* HfZrCuGe4 [Cmcm]: r2SCAN volume 17.0 Å³/atom